Simulation summary

MEAM (force field) predicts that V in Im-3m (+2% biaxial strain in the (111) plane) has an energy relative to the unstrained cell of 6.657 meV/atom and a mean in-plane stress, positive in tension of 3.769 GPa. SCAN predicts that MnCrB8 in P2/m (remark: doubtful: it includes the strain energy of another functional's geometry) has an energy of formation of -0.26 eV/atom. r²SCAN gives Ga3AlPSb3 in R3m, No. 160 (+1% biaxial strain in the (0001) plane, other dimensions held) a mean distance to the nearest neighbour of 2.561 Å, a shortest distance from Al to its first shell of neighbours of 2.370 Å and a longest distance from Al to its first shell of neighbours of 2.646 Å. r²SCAN predicts that Hg2SnSiAs4 in I-42m has a density of 6.684 g/cm³, a mean distance to the nearest neighbour of 2.487 Å, a lattice constant a of 5.858 Å, a lattice constant c of 12.27 Å and a mean distance from the Hg site to its 4 nearest neighbours of 2.631 Å.